With r2SCAN, we obtain for thallium silver lead fluoride (TlAg₂PbF₈) [P2/m] a net moment of 0.08 μB/atom.
Calculations on Ti₂Mn₂Ir₂GaAl [C222] with r2SCAN yield a net moment of 0.00 μB/atom.
Calculations on EuNiOSe [P4/nmm] with r2SCAN yield a net moment of 1.25 μB/atom.
Calculations on silver bismuth cobalt fluoride (AgBiCo₂F₈) [Cmmm] with r²SCAN+U yield a net moment of 0.00 μB/atom.